| crystal | system | theory | remark | result |
|---|---|---|---|---|
| a-SiO<sub>2</sub> with 4.1 F atoms/nm² | etch step (*O)2SiF2 + CF3(g) → (*O)SiF2• + *OCF3 (CF3• breaking the Si-O back bond, from the O side), at a site with one Si that starts bonded to F at 1.56, F at 1.58, O at 1.60 and O at 1.61 Å, whose 1.61 Å bond breaks, 1.45 nm² cell | HSE06-D3(BJ)//r2SCAN+rVV10 | not checked against measurements; one patch of a glass that a learned potential made; one site of one small amorphous model; the surface is metastable, as it has a lower form | initial-state adsorption energy E<sub>ad</sub> (negative for binding) -0.21 eV; reaction energy ΔE<sub>r</sub> (product relative to isolated reactants) 1.78 eV; energy of reaction from isolated reactants to product at the most favorable site sampled 1.40 eV |
| In-Ga-Zn oxide (amorphous, 2:1:2 metal atomic ratio) | O atom (bonded to 2 In, 1 Ga and 1 Zn; 3.32 Å from the defect) at interstitial H (charge +1; as a hydroxyl; nearest metals Zn at 2.4 Å, Zn at 2.4 Å, In at 2.5 Å, In at 2.6 Å and Ga at 2.7 Å) | DFT-r2SCAN | not checked against measurements; a learned potential made the glass; without the cell's charged background, about 0.2 eV higher per unit of positive charge; with the core hole its sign may differ | initial-state ΔBE(O 1s) vs. the O mean in the defect-free film -0.35 eV; O 1s BE shift (initial state only, same atom, defective minus pristine) 0.12 eV |
| clean rhodium (111) surface | ordered monolayer of the carboxylic acid C13H10O2 (R-COOH → RCOO* + ½ H2, R = biphenyl-4-yl) | optB88-vdW on rev-vdW-DF2 geometries | not checked against measurements; a small difference, which magnifies errors | grafting energy per additional molecule between grafting densities of 3.22 and 4.02 nm⁻² (negative = favourable) -2.4 eV; grafting energy per additional molecule between grafting densities of 4.02 and 4.60 nm⁻² (negative = favourable) -2.2 eV |
| gaseous GaCl2(NEtMe) | name: dichloro(ethylmethylamido)gallium | G0W0@ωB97X-D3(BJ)//ωB97X-D3(BJ) | not checked against measurements | E<sub>B</sub> of occupied level 14 (numbered from the HOMO, degenerate levels grouped) 22.1 eV; E<sub>B</sub> of occupied level 15 (numbered from the HOMO, degenerate levels grouped) 24.2 eV; E<sub>B</sub> of occupied level 16 (numbered from the HOMO, degenerate levels grouped) 24.6 eV; E<sub>B</sub> of occupied level 17 (numbered from the HOMO, degenerate levels grouped) 25.0 eV; E<sub>B</sub> of occupied level 18 (numbered from the HOMO, degenerate levels grouped) 27.0 eV; E<sub>B</sub> of occupied level 19 (numbered from the HOMO, degenerate levels grouped) 27.3 eV |